Computed values

formula & space group & functional & remark & result & experiment \\
\hline
Mo₃Si₄As₄Se₂S₆ & Cm & HSE06 & - & calculated smallest valence-to-conduction band separation at the same k-point 1.56 eV & - \\
BaZnO₂ (barium zinc oxide) & Pbca & HSE06 & - & calculated smallest valence-to-conduction band separation at the same k-point 4.16 eV & - \\
Ag₂Sn₂Ge₃P₆ & I4̄2m & r²SCAN & - & calculated smallest valence-to-conduction band separation at the same k-point 0.37 eV & - \\
HfTa₇SbTeO₂₅ & Amm2 & HSE06 & - & calculated smallest valence-to-conduction band separation at the same k-point 1.93 eV; D_calc 7.27 g/cc; energy above the lowest-energy combination of other phases 31 meV per atom & - \\
TlCuCd₂As₂Se₆ & I4̄2m & HSE06 & - & calculated smallest valence-to-conduction band separation at the same k-point 1.80 eV & - \\
SrB₂O₄ (strontium metaborate) & Pbcn & r²SCAN0 & - & calculated smallest valence-to-conduction band separation at the same k-point 8.00 eV; D_calc 3.38 g/cc & - \\
Sr₂AgHg₂(AsO₄)₃ & I4₁/acd & HSE06 & - & calculated smallest valence-to-conduction band separation at the same k-point 2.62 eV & - \\
Bi₂MnHfO₆ & R3 & r²SCAN+U & - & calculated smallest valence-to-conduction band separation at the same k-point 2.74 eV & - \\
MgNi₃O₇ & R3̄ & HSE06 & - & calculated smallest valence-to-conduction band separation at the same k-point 2.95 eV & - \\
(SF₃)(BF₄) (trifluorosulfonium tetrafluoroborate) & I222 & HSE06 & - & calculated smallest valence-to-conduction band separation at the same k-point 7.94 eV & - \\
Ba₄Zn₄Sn₁₉ & I4̄3m & HSE06 & - & calculated smallest valence-to-conduction band separation at the same k-point 0.44 eV & - \\
Tm₂ZnO₂Cl₄ & P3̄m1 & HSE06 & 4f levels left out & calculated smallest valence-to-conduction band separation at the same k-point 5.89 eV & - \\
CsNa₃Ga₄Sb₁₆ & Pm & HSE06 & - & calculated smallest valence-to-conduction band separation at the same k-point 0.72 eV & - \\
Sr₂La₃Nb₃O₁₄ & C2 & HSE06 & - & calculated smallest valence-to-conduction band separation at the same k-point 4.34 eV & - \\
cubic strontium difluoride & - & r²SCAN0 & - & calculated smallest valence-to-conduction band separation at the same k-point 10.31 eV; D_calc 4.35 g/cc & density 4.24 g/cm³ (theoretical full density) \\
Tl₂S₅ (dithallium pentasulfide) & P2₁2₁2₁ & HSE06 & - & calculated smallest valence-to-conduction band separation at the same k-point 2.55 eV & - \\